With r²SCAN+rVV10, we obtain for CeNF (R-3m) a formation energy with respect to competing phases of 13 meV per atom.
With r²SCAN+rVV10, we obtain for Na2TiSe2S (Imm2) a formation energy with respect to competing phases of 9 meV per atom.
With DFT-r2SCAN, we obtain for MgHfZr (P4/nmm) a formation energy with respect to competing phases of 22 meV per atom and a N(E_F) of 0.89 per eV per atom.
With DFT-r2SCAN, we obtain for NaCaTi2VSiO10 (C2) a formation energy with respect to competing phases of 6 meV per atom.
With DFT-r2SCAN, we obtain for Ga2Al4O9 (C2/c) a formation energy with respect to competing phases of 16 meV per atom.
Calculations on Cs3PO4 (Imm2) with DFT-r2SCAN yield a formation energy with respect to competing phases of 31 meV per atom.
With DFT-r2SCAN, we obtain for Lu4RuOs (P4/mmm) a formation energy with respect to competing phases of 1 meV per atom and a N(E_F) of 0.38 per eV per atom.
With r²SCAN+rVV10, we obtain for Cs2GeSbAs (P-1) a formation energy with respect to competing phases of 18 meV per atom.
Calculations on HgGaBSe4 (I-4) with r²SCAN+rVV10 yield a formation energy with respect to competing phases of 30 meV per atom.
Calculations on Na3AuTe2 (Ibam) with r²SCAN+rVV10 yield a formation energy with respect to competing phases of 30 meV per atom.
With DFT-r2SCAN, we obtain for RbCu4PoS2 (P4/mmm) a formation energy with respect to competing phases of 27 meV per atom.
Calculations on Li2Mg2HgCd5 (Amm2) with DFT-r2SCAN yield a formation energy with respect to competing phases of 20 meV per atom and a N(E_F) of 0.26 per eV per atom.
Calculations on InZrS2 (P63/mmc) with DFT-r2SCAN yield a formation energy with respect to competing phases of 25 meV per atom and a N(E_F) of 0.44 per eV per atom.
Calculations on Rb2K2I (P-3m1) with r²SCAN+rVV10 yield a formation energy with respect to competing phases of 25 meV per atom and a N(E_F) of 0.50 per eV per atom.
With DFT-r2SCAN, we obtain for silver(I) perrhenate (AgReO4) (Cmcm) a formation energy with respect to competing phases of 23 meV per atom.
Calculations on TiNbC2 (P63/mmc) with DFT-r2SCAN yield a formation energy with respect to competing phases of 65 meV per atom and a N(E_F) of 0.49 per eV per atom.
With r²SCAN+rVV10, we obtain for BaThTe4 (P21) a formation energy with respect to competing phases of -23 meV per atom and a cohesion energy of 4.59 eV per atom.
With DFT-r2SCAN, we obtain for LaThB2N2 (Amm2) a formation energy with respect to competing phases of 39 meV per atom and a N(E_F) of 0.19 per eV per atom.
With r²SCAN+rVV10, we obtain for YGeI (P-3m1) a formation energy with respect to competing phases of 85 meV per atom and a N(E_F) of 0.33 per eV per atom.
With DFT-r2SCAN, we obtain for Na2Ni3S4 (Fmmm) a formation energy with respect to competing phases of 9 meV per atom.
Calculations on TiIrP (F-43m) with r²SCAN+rVV10 yield a formation energy with respect to competing phases of 99 meV per atom.
With DFT-r2SCAN, we obtain for CaWO4 (I41/a) a formation energy with respect to competing phases of -135 meV per atom.
With DFT-r2SCAN, we obtain for NaPbF3 (P63) a formation energy with respect to competing phases of 63 meV per atom.
Calculations on Sn2TeBr2 (P-3m1) with r²SCAN+rVV10 yield a formation energy with respect to competing phases of 52 meV per atom.